Computed values

[mBEEF] Sc4Ir3 intermetallic in R-3m, (0001) facet, 14.6 Å thick: density of states within about 0.2 eV of the Fermi energy = 0.594 states/eV per atom
[GGA-PBEsol] rubidium silver iodide RbAgI2 in I-4m2: volume = 37.3 Å³/atom
[GGA-PBEsol] Y3Au2Zn3 intermetallic in Cmcm, (010) facet, 10.3 Å thick: density of states within about 0.2 eV of the Fermi energy = 0.902 states/eV per atom
[GGA-PBEsol] MoNiAu2 intermetallic in P4mm, (110) facet, 3.9 Å thick: density of states within about 0.2 eV of the Fermi energy = 0.819 states/eV per atom
[GGA-PBEsol] potassium strontium bismuth oxide KSr2BiO5 in Immm: enthalpy of formation = -1.99 eV per atom
[PBEsol+DMFT] C54-titanium disilicide, Mg-for-Si substitution, 1 out of 24: largest long-lived d-shell local moment in the paramagnetic state = 0.130 Bohr magnetons, largest instantaneous d-electron local moment = 1.658 Bohr magnetons
[HSE] InGa3 intermetallic in I4/mmm, (100) facet, 8.1 Å thick: calculated band gap E_g = 0.00 eV
[r2SCAN+SOC] HgZn5S3Se3 in Pm, neutral Se vacancy (site 2 of 3), 24-atom cell, from the pure elements (remark: doubtful: it includes the strain energy of another functional's geometry): E_form = 4.00 eV
[r2SCAN+rVV10] cadmium mercury zinc selenide Cd2HgZn3Se6 in P3m1, neutral interstitial Zn, 36-atom cell, μ_i = μ_i(pure element) (remark: doubtful: it includes the strain energy of another functional's geometry): E_form = 2.05 eV
[HSE] Nb3WMo6 intermetallic in P21/m, (010) facet, 6.7 Å thick: work function Φ = 4.70 eV
[r2SCAN+D3(BJ)] hafnium zirconium niobium sulfide Hf2Zr2NbS10 in P-3m1, neutral antisite S on the Zr sublattice, 45 atoms/cell: avg. 1NN radial relaxation around the defect (+ outward, − inward) = -0.073 Å, maximum atomic displacement in the host lattice = 0.254 Å
[PET-MAD-S 1.6 (machine-learned potential)] PtPd3Au2 intermetallic in P4/mmm, neutral antisite Pt on the Au sublattice, 24-atom cell, μ_i = μ_i(pure element): E_form = 0.22 eV
[SevenNet-l3i5 (machine-learned potential)] Pt8Ag in P-31m: bulk elastic modulus = 212 GPa
[rVV10] zirconium titanium molybdenum selenide Zr2TiMoSe8 in C2/m: volume = 23.6 Å³/atom
[DFT-LDA] CuBiS2 in Fdd2, (100) surface, 7.6 Å film: EA = 3.64 eV
[vdW-DF-cx] MgSc5Zn4 in P4/mmm, (101) surface, 9.7 Å film (remark: doubtful: it includes the strain energy of another functional's geometry): surface energy γ = 1.61 J m-2
[r2SCAN+rVV10] Sc3SiC in Pm-3m, Pb-for-Si substitution, 1 out of 8: density of states within about 0.4 eV of the Fermi energy = 0.412 states/eV per atom
[PET-OMat-S (machine-learned potential)] Cd7ZnS8 in Imm2, neutral Cd vacancy (site 2 of 4), 32-atom cell, from the pure elements: E_form = 2.37 eV
[r2SCAN+rVV10] InGaPSb in P3m1: density of states within about 0.2 eV of the Fermi energy = 0.128 states/eV per atom
[DFT-LDA] rhodium nickel phosphide RhNiP in P4/nmm: density of states within about 0.2 eV of the Fermi energy = 0.137 states/eV per atom
[HSE] davemaoite (calcium metasilicate) in Pm-3m, Mo-for-Si substitution, 1 out of 8 (remark: doubtful: differences from other cells or methods may come from unequal k-meshes, smearings or other settings): largest atomic spin magnetic moment = 1.580 Bohr magnetons
[GGA-PBEsol] zirconium cobalt germanide Zr3CoGe2 in Pnma, (001) facet, 10.4 Å thick: work function Φ = 4.09 eV
[r²SCAN] In6AlP2As5 in R3m, Si-for-As substitution (site 5 of 5), dopant: Si, 20%: calculated energy of the lowest unoccupied state relative to the highest occupied state = 0.000 eV
[r2SCAN+SOC] ZrPtSe2Te2 in P-3m1, neutral Se vacancy, 24-atom cell, from the pure elements (remark: doubtful: it includes the strain energy of another functional's geometry): E_form = 3.69 eV